Simulation summary

second transition state in the aqueous cleavage of the Si-O bond of Si(OSi(OH)3)2F-OSi(OH)3 (a cluster model of SiO2) by F⁻, 3 further explicit waters, etchant at 1 mol/L, associative path; at this point: Si-O breaks by B3LYP-D4/C-PCM -> silicon–oxygen separation along the bond to the leaving group 2.338 angstrom, imag. freq. (abs. value) 162 cm⁻¹
intermediate in the aqueous cleavage of the Si-O bond of SiF2-O in the ring SiF2O(SiH2O)4 (a cluster model of SiO2) by OH⁻, 3 further explicit waters, etchant at 1 mol/L, associative path; at this point: adduct by B3LYP-D4/C-PCM -> silicon–oxygen separation along the bond to the leaving group 1.663 angstrom
the reactant complex of the gas-phase reaction Si(OCH3)3(CH2CH2CH3) + HOSiH2OSiH2OH → Si(OCH3)2(CH2CH2CH3)(OSiH2OSiH2OH) + CH3OH, singlet; path: proton relay through the neighboring OH; second reactant: a molecular model of a pair of neighbouring silanols; surface modeled: silica by ωB97X-D3(BJ) -> Si-O bond distance (bond that forms during the reaction) 3.99 angstrom, Si–O Mayer BO (bond made in the reaction) 0.00, H···O separation for the shorter bond made in the reaction 1.80 angstrom, Mayer bond order of the shorter H-O bond formed in the reaction 0.04, H–O bond length (longer bond formed by the reaction) 4.05 angstrom, H-O Mayer index, longer of the reaction's new bonds 0.00
second transition state in the aqueous cleavage of the Si-O bond of Si(OH)3-OC2H5 (a cluster model of deposited SiO2) by acid hydrolysis with H3O⁺, 3 further explicit waters, etchant at 1 mol/L, associative path; at this point: Si-O breaks and H transfer by B3LYP-D4/C-PCM -> silicon–oxygen separation along the bond to the leaving group 2.064 angstrom, imag. freq. (abs. value) 460 cm⁻¹
first intermediate in the aqueous cleavage of the Si-O bond of SiF2-O in the ring SiF2O(SiH2O)4 (a cluster model of SiO2) by H3PO4, 3 further explicit waters, etchant at 1 mol/L, associative path; at this point: adduct by B3LYP-D4/C-PCM -> silicon–oxygen separation along the bond to the leaving group 1.648 angstrom
the transition state in the aqueous cleavage of the Si-O bond of Si(CH3)3-OSiH3 (a cluster model of a low-k organosilicate) by H2F3⁻, 3 further explicit waters, etchant at 1 mol/L, direct path with no adduct; at this point: Si-F forms, Si-O breaks and 2 H transfers by B3LYP-D4/C-PCM -> silicon–oxygen separation along the bond to the leaving group 1.882 angstrom, imag. freq. (abs. value) 168 cm⁻¹, Si···F distance for the bond being formed 2.078 angstrom, angle θ between the incipient bond and the bond to the leaving group (LG) 178 °
the third intermediate in the aqueous cleavage of the Si-O bond of Si(NH2)2(OH)-OSiH3 (a cluster model of silicon oxynitride) by water (helped by H3PO4), 3 further explicit waters, etchant at 1 mol/L, associative path; at this point: adduct by B3LYP-D4/C-PCM -> silicon–oxygen separation along the bond to the leaving group 1.736 angstrom
the fourth transition state in the aqueous cleavage of the Si-O bond of Si(OH)2F-OSi(OH)3 (a cluster model of SiO2) by water (helped by H2PO4⁻), 3 further explicit waters, etchant at 1 mol/L, associative path; at this point: Si-O breaks by B3LYP-D4/C-PCM -> silicon–oxygen separation along the bond to the leaving group 2.137 angstrom, imag. freq. (abs. value) 63 cm⁻¹
first intermediate in the aqueous cleavage of the Si-O bond of Si(OH)3-OZr(OH)3 (a cluster model of a silicate of Zr) by HF2⁻, 3 further explicit waters, etchant at 1 mol/L, associative path; at this point: adduct by B3LYP-D4/C-PCM -> silicon–oxygen separation along the bond to the leaving group 1.658 angstrom, new Si–F bond length 1.764 angstrom, new bond–leaving group bond angle 91 °
second activated complex formed as water breaks the Si–O bond of Si(OH)3-OSi(OH)3 (a cluster mimicking SiO2) in an aqueous medium, 3 further explicit waters, in pure water, associative path; at this point: Si-O breaks and H transfer by B3LYP-D4/C-PCM -> silicon–oxygen separation along the bond to the leaving group 1.889 angstrom, imag. freq. (abs. value) 364 cm⁻¹
first transition state in the aqueous cleavage of the Si-O bond of Si(OH)2F-OSi(OH)3 (a cluster model of SiO2) by water (helped by ethylenediamine), 3 further explicit waters, etchant at 1 mol/L, associative path; at this point: Si-O forms and H transfer by B3LYP-D4/C-PCM -> silicon–oxygen separation along the bond to the leaving group 1.659 angstrom, imag. freq. (abs. value) 618 cm⁻¹, Si···O distance for the bond being formed 1.945 angstrom, angle θ between the incipient bond and the bond to the leaving group (LG) 88 °
second transition state in the aqueous cleavage of the Si-O bond of Si(OH)3-OAs(OH)2 (a cluster model of arsenic-doped oxide) by H3PO4, 3 further explicit waters, etchant at 1 mol/L, associative path; at this point: H transfer by B3LYP-D4/C-PCM -> silicon–oxygen separation along the bond to the leaving group 1.713 angstrom, imag. freq. (abs. value) 772 cm⁻¹
first transition state in the aqueous cleavage of the Si-O bond of SiF3-OB(OH)2 (a cluster model of borosilicate glass) by water (helped by H3PO4), 3 further explicit waters, etchant at 1 mol/L, associative path; at this point: Si-O forms by B3LYP-D4/C-PCM -> silicon–oxygen separation along the bond to the leaving group 1.608 angstrom, imag. freq. (abs. value) 162 cm⁻¹, Si···O distance for the bond being formed 2.191 angstrom, angle θ between the incipient bond and the bond to the leaving group (LG) 85 °
second intermediate in the aqueous cleavage of the Si-O bond of Si(OH)3-OPO(OH)2 (a cluster model of phosphosilicate glass) by water (helped by H3PO4), 3 further explicit waters, etchant at 1 mol/L, associative path; at this point: adduct by B3LYP-D4/C-PCM -> silicon–oxygen separation along the bond to the leaving group 1.815 angstrom
the intermediate in the aqueous cleavage of the Si-O bond of Si(CH3)3-OSi(OH)3 (a cluster model of a silylated oxide or low-k film) by HF with acetic acid, 3 further explicit waters, etchant at 1 mol/L, its parts already together, associative path; at this point: adduct by B3LYP-D4/C-PCM -> silicon–oxygen separation along the bond to the leaving group 1.903 angstrom, new Si–F bond length 1.920 angstrom, new bond–leaving group bond angle 177 °
the second transition state in the aqueous cleavage of the Si-O bond of Si(OH)3-OAs(OH)2 (a cluster model of arsenic-doped oxide) by HF2⁻, 3 further explicit waters, etchant at 1 mol/L, associative path; at this point: H transfer by B3LYP-D4/C-PCM -> silicon–oxygen separation along the bond to the leaving group 1.852 angstrom, imag. freq. (abs. value) 237 cm⁻¹
the second intermediate in the aqueous cleavage of the Si-O bond of Si(OH)3-OTi(OH)3 (a cluster model of a silicate of Ti) by HF with H3O⁺, 3 further explicit waters, etchant at 1 mol/L, its parts already together, associative path; at this point: adduct by B3LYP-D4/C-PCM -> silicon–oxygen separation along the bond to the leaving group 1.650 angstrom, new Si–F bond length 1.694 angstrom, new bond–leaving group bond angle 94 °
third transition state for cleavage of the Si–O bond in the SiO2 cluster model Si(OH)2F-OSiH3 by H2PO4⁻ in aqueous solution, 3 further explicit waters, etchant at 1 mol/L, associative path; at this point: Si-O breaks by B3LYP-D4/C-PCM -> silicon–oxygen separation along the bond to the leaving group 2.281 angstrom, imag. freq. (abs. value) 135 cm⁻¹
transition structure for the gas-phase addition of CH3C(O)OH to the OSiH2OSiH2OSiH2OSiH2 ring to form CH3C(O)OSiH2OSiH2OSiH2OSiH2OH, singlet path; second reactant: a molecular model of a siloxane ring of four Si; surface modeled: silica by ωB97X-D3(BJ) -> incipient Si–O bond distance 1.80 angstrom, Si–O Mayer bond order (forming bond) 0.77
second transition state in the aqueous cleavage of the Si-O bond of Si(OSiH3)2(CH3)-OSiH3 (a cluster model of a low-k organosilicate) by water (helped by ethylenediamine), 3 further explicit waters, etchant at 1 mol/L, associative path; at this point: Si-O breaks by B3LYP-D4/C-PCM -> silicon–oxygen separation along the bond to the leaving group 2.332 angstrom, imag. freq. (abs. value) 121 cm⁻¹
INT2 structure on the aqueous-phase pathway for Si–O scission of SiF3-OSi(OH)3 (a molecular model of SiO2) by the OH⁻ anion, 3 further explicit waters, etchant at 1 mol/L, associative path; at this point: adduct by B3LYP-D4/C-PCM -> silicon–oxygen separation along the bond to the leaving group 1.728 angstrom
second transition state in the aqueous cleavage of the Si-O bond of SiF3-OSi(OH)3 (a cluster model of SiO2) by water (helped by ethylenediamine), 3 further explicit waters, etchant at 1 mol/L, associative path; at this point: 2 H transfers by B3LYP-D4/C-PCM -> silicon–oxygen separation along the bond to the leaving group 1.633 angstrom, imag. freq. (abs. value) 898 cm⁻¹
first transition state in the aqueous cleavage of the Si-O bond of Si(OH)2F-OSiH3 (a cluster model of SiO2) by HF with H3PO4, 3 further explicit waters, etchant at 1 mol/L, its parts already together, associative path; at this point: Si-F forms by B3LYP-D4/C-PCM -> silicon–oxygen separation along the bond to the leaving group 1.613 angstrom, imag. freq. (abs. value) 159 cm⁻¹, Si···F distance for the bond being formed 2.352 angstrom, angle θ between the incipient bond and the bond to the leaving group (LG) 82 °
fourth intermediate in the aqueous cleavage of the Si-O bond of Si(OSiH3)F2-OSiH3 (a cluster model of SiO2) by F⁻ with NH4⁺, 3 further explicit waters, etchant at 1 mol/L, its parts already together, associative path; at this point: adduct by B3LYP-D4/C-PCM -> silicon–oxygen separation along the bond to the leaving group 1.979 angstrom
second transition state in the aqueous cleavage of the Si-O bond of Si(OH)3-OH by H3PO4 with H3O⁺, 3 further explicit waters, etchant at 1 mol/L, its parts already together, associative path; at this point: Si-O breaks by B3LYP-D4/C-PCM -> silicon–oxygen separation along the bond to the leaving group 2.221 angstrom, imag. freq. (abs. value) 99 cm⁻¹
second intermediate in the aqueous cleavage of the Si-O bond of Si(OH)3-OSiH3 (a cluster model of SiO2) by water (helped by H2SO4), 3 further explicit waters, etchant at 1 mol/L, its parts already together, associative path; at this point: adduct by B3LYP-D4/C-PCM -> silicon–oxygen separation along the bond to the leaving group 2.010 angstrom
the first intermediate in the aqueous cleavage of the Si-O bond of SiF3-OSO2OH (a cluster model of SiO2 in sulfuric acid) by H3PO4, 3 further explicit waters, etchant at 1 mol/L, associative path; at this point: adduct by B3LYP-D4/C-PCM -> silicon–oxygen separation along the bond to the leaving group 1.845 angstrom
second transition state in the aqueous cleavage of the Si-O bond of Si(OSiH3)(OH)2-OSiH3 (a cluster model of SiO2) by HF2⁻ with NH4⁺, 3 further explicit waters, etchant at 1 mol/L, its parts already together, associative path; at this point: H transfer by B3LYP-D4/C-PCM -> silicon–oxygen separation along the bond to the leaving group 1.841 angstrom, imag. freq. (abs. value) 109 cm⁻¹
the third transition state in the aqueous cleavage of the Si-O bond of Si(OSiH3)2F-OSiH3 (a cluster model of SiO2) by NH3, 3 further explicit waters, etchant at 1 mol/L, associative path; at this point: 3 H transfers by B3LYP-D4/C-PCM -> silicon–oxygen separation along the bond to the leaving group 1.747 angstrom, imag. freq. (abs. value) 530 cm⁻¹
the third intermediate in the aqueous cleavage of the Si-O bond of SiF3-OAs(OH)2 (a cluster model of arsenic-doped oxide) by water (helped by H3PO4), 3 further explicit waters, etchant at 1 mol/L, associative path; at this point: adduct by B3LYP-D4/C-PCM -> silicon–oxygen separation along the bond to the leaving group 1.812 angstrom
first transition state in the aqueous cleavage of the Si-O bond of SiF3-OSO2OH (a cluster model of SiO2 in sulfuric acid) by water (helped by H3PO4), 3 further explicit waters, etchant at 1 mol/L, associative path; at this point: Si-O forms by B3LYP-D4/C-PCM -> silicon–oxygen separation along the bond to the leaving group 1.630 angstrom, imag. freq. (abs. value) 134 cm⁻¹, Si···O distance for the bond being formed 2.292 angstrom, angle θ between the incipient bond and the bond to the leaving group (LG) 78 °
second transition state in the aqueous cleavage of the Si-O bond of Si(OH)-O at a corner of the cube Si8O12, whose other corners bear H (a cluster model of SiO2) by F⁻, 3 further explicit waters, etchant at 1 mol/L, associative path; at this point: Si-O breaks by B3LYP-D4/C-PCM -> silicon–oxygen separation along the bond to the leaving group 2.352 angstrom, imag. freq. (abs. value) 180 cm⁻¹